Computed values

[r2SCAN] C (Fd-3m), (111) surface, 18.5 Å slab, relaxed in the 1×1 cell, cut between atomic planes 1.54 Å apart, for the C atom 2.49 Å below the outermost atom: outward displacement from the bulk site = 0.01 Å, lateral displacement from the bulk site = 0.00 Å, Bader charge = 0.00 e, shortest C-C distance = 1.535 Å, atomic magnetic moment = 0.00 μB
[PBEsol] NiSi2 (nickel disilicide), A-type step on the (111) surface, fluorite structure, unreconstructed, terrace ending in a whole Si-Ni-Si layer, one layer high, from the vicinal (335) surface with terraces 12.1 Å wide, lowest-energy edge termination in PBEsol at midway chemical potentials, whose least coordinated atom is Si with 5 neighbours, stoichiometric, mean over the Ni atoms with 7 neighbours within 2.80 Å: outward displacement from the bulk site (normal to the vicinal surface) = -0.03 Å, mean change in its bond lengths from the bulk = -0.6 %, centre of its occupied d states (relative to the Fermi level) = -3.16 eV